Simulation summary

aqueous conversion of [Ce(C8H4O4)(H2O)8]⁺ (tricapped trigonal prismatic, doublet, ligand bound by 1 carboxyl O) to [Ce(C8H4O4)(H2O)7]⁺ (square antiprismatic, doublet, ligand bound by 1 carboxyl O), balanced by liquid water; ligand, in any protonation state: phthalate by LC-ωPBE-D3(BJ)/SMD//B3LYP-D4 with no outer waters (remark: not checked against measurements) => ΔG°(25 °C) -11.2 kJ mol⁻¹